DFT results

compound  case  functional  remark  energy measured from the midpoint of the two neighbouring charge states' energies (never thermodynamically stable if positive) [eV]
amorphous InGaZnO4 of low density (5.24 g/cm³)  O vacancy (charge +1; the missing O was bonded to 3 In and 1 Zn; nearest metals In at 1.6 Å, In at 2.0 Å, In at 2.8 Å, Zn at 2.8 Å and Zn at 3.3 Å)  HSE  not checked against measurements; a learned potential made the glass  1.37